{"formula": "Sr6AgPt", "sg": "P-3", "xc": "v2-sregTM", "theoretical bandgap [eV]": 0.00}
{"formula": "C₂H₈N₄O₃", "sg": "P2₁/c", "case": "at 2 GPa", "xc": "r2SCAN+D3(BJ)", "a [Å]": 8.709, "b [Å]": 4.847, "unit-cell edge length c [Å]": 12.36, "density [g cm⁻³]": 1.732, "mean nearest-neighbor separation [Å]": 1.074, "shortest H nearest-neighbour distance [Å]": 0.980}
{"formula": "Lu₃IrO₆", "sg": "R-3", "xc": "MS1", "remark": "doubtful: it includes the strain energy of another functional's geometry", "E_form [eV/atom]": -2.83}
{"formula": "Ca₃PbSe₄", "sg": "P4/mmm", "xc": "PBEsol", "atomic volume [Å^3/atom]": 26.3}
{"formula": "Ba₄TeSI₂", "sg": "Cmmm", "xc": "MACE-MPA-0 (machine-learned potential)", "energy difference ΔE with respect to the P2/m ordered configuration [meV atom⁻¹]": 62.52}
{"formula": "Ta2WMo6", "sg": "C2/m", "xc": "EAM (force field)", "remark": "without LO-TO splitting", "highest phonon wavenumber at q = 0 (without LO–TO splitting) [cm⁻¹]": 255}
{"formula": "CaAgTeF", "sg": "P4/nmm", "case": "+1% uniaxial strain along [001]", "xc": "DD-r2SCANH", "theoretical bandgap [eV]": 2.53}
{"formula": "Ir₄Pt₆Ni₂CuAu₃", "sg": "P1", "case": "at 6 GPa", "xc": "PBEsol", "N(E) within ~0.4 eV of EF [states/eV per atom]": 1.145}
{"formula": "Mn₆In₂N", "sg": "P4/mmm", "xc": "PBEsol+DMFT", "largest long-lived d-shell local moment in the paramagnetic state [μB]": 3.593, "maximum instantaneous local moment of a d shell [μB]": 3.725}
{"formula": "Nb₃Fe₂Ni", "sg": "I4/mmm", "case": "on the lattice of Hf3Fe2Ni", "xc": "PBEsol", "mean nearest-neighbor separation [Å]": 2.659, "mean Nb-site bond distance (CN = 8) [Å]": 2.696}
{"formula": "Pb₂MoWO₈", "sg": "I-4", "xc": "PBEsol", "E_form [eV/atom]": -1.92}
{"formula": "IrCo₈", "sg": "I4/mmm", "xc": "PBEsol", "magnetic moment per atom [μB per atom]": 1.44}
{"formula": "CrRh3", "sg": "Pm-3m", "case": "-1% biaxial strain in the (001) plane", "xc": "LDA", "magnetic moment per atom [μB per atom]": 0.26}
{"formula": "Ni₂GaSnAl", "sg": "P2/m", "xc": "r2SCAN", "E_form [eV/atom]": -0.36}
{"formula": "Ti2Cu3Ag3", "sg": "Pmm2", "case": "-1.2% biaxial strain in the (001) plane", "xc": "r2SCAN", "a [Å]": 4.425, "b [Å]": 5.634, "unit-cell edge length c [Å]": 4.714, "density [g cm⁻³]": 8.618, "mean nearest-neighbor separation [Å]": 2.677, "shortest Ti nearest-neighbour distance [Å]": 2.671}
{"formula": "Mg₂AgO₆I", "sg": "R3", "case": "R3 order with 100% unlike pairs", "xc": "PBEsol", "atomic volume [Å^3/atom]": 11.7}